Computed values

crystal	case	method	remark	result
Zn substituting for Al at the coincidence interface of Al-terminated θ-CuAl2(001) with two sheets of graphene	one solute in every 1.08 nm², 3:20 surface cells coincident, 15° twist, graphene lattice strained by 3.5% and -0.4%	rev-vdW-DF2	not checked against measurements; an idealized interface, with no sites tried inside the graphene	solute segregation energy to the energetically preferred site from a substitutional site in bulk CuAl<sub>2</sub> (negative if bound) -0.21 eV
Si substituting for Al at the metastable form of the coincidence interface of Al-terminated θ-CuAl2(001) with N-terminated WC-type TaN(0001)	substituting for Al 3.6 Å from the interface plane, one solute atom per 1.08 nm², matched at 3:15 surface cells, rotated by 15°, TaN strained by 0.1% and -3.7%	r2SCAN	not checked against measurements; an idealized interface, with no sites tried inside the TaN; the clean interface may be only metastable; a lower structure may exist	E<sub>seg</sub> relative to a substitutional site in bulk CuAl<sub>2</sub> (negative if bound) -0.31 eV